Computed values

## hexagonal NbZrHfN3 (No. 186)
HSE results
calculated E_gap: 0.0 eV

## monoclinic ZrS3 (No. 11), +1% strain applied along the [100] axis
r2SCAN+D3(BJ) results
lowest zone-centre optic mode frequency (negative when imaginary): 82.95 cm^-1

## ZrTiN2 (P-6m2)
OFR2 results
V/N: 11 Å³/atom

## tetragonal InLiSe2 (No. 115)
GGA-PBEsol results
remark: doubtful
static εr: 9
expt.: InLiSe2 (orthorhombic, Pna21): static permittivity = 8.5

## orthorhombic Cs3FrCl4 (No. 65)
GGA-PBEsol results
remark: without LO-TO splitting
highest optical phonon frequency at Γ: 136 cm^-1

## tetragonal InCu2AgS4 (No. 121)
HSE results
density of states N(E) averaged over approximately EF ± 0.2 eV: 0.569 states/eV per atom

## monoclinic PbCaSr2S4 (No. 10)
r²SCAN results
ΔEf: -2.0 eV atom⁻¹

## CaHfGeO5 (C2/c)
HSE results
mean bond length at the Hf site for 6-fold coordination: 2.077 Å

## monoclinic AgAsCO (No. 11)
r2SCAN+D3(BJ) results
mass density: 4.287 g/cm³
average nearest-neighbor distance: 1.668 Å
unit-cell parameter a: 4.603 Å
cell length b: 5.788 Å
lattice parameter β (conventional cell): 100.5 °
first-shell ⟨d⟩ at the As site: 1.803 Å

## spinel CdAl2O4 (Fd-3m), +3% shear strain between [110] and [001]
GGA-PBEsol results
remark: without LO-TO splitting
highest optical phonon frequency at Γ: 760 cm^-1

## CdHOBr (P63mc), +1.5% biaxial strain in the (0001) plane
HISS results
calculated Eg (direct): 3.519 eV

## CdO (I4/m)
mBEEF results
calculated Eg (direct): 0.765 eV
expt.: CdO (Fm-3m): smallest direct gap = 2.3 eV (approximate)

## tetragonal AgCoMg2 (No. 123), cell parameters taken from Mg2PtAg
GGA-PBEsol results
magnetic moment: 0.1 μB/atom

## GeCu2O4 (Fddd), +1% biaxial strain in the (110) plane
r²SCAN results
calculated E_gap: 0.9 eV

## trigonal V2ZrS3Se3 (No. 156)
rVV10 results
density of states N(E) averaged over approximately EF ± 0.2 eV: 0.519 states/eV per atom
spin polarisation of the electronic states near the Fermi level: 73.95 %
largest local spin magnetic moment μ_spin: 1.173 Bohr magnetons

## alpha-SnS (Pnma), at 2 GPa
r²SCAN results
maximum distance from Sn to its first-shell neighbors: 2.637 Å
relative volume change: -6.387 %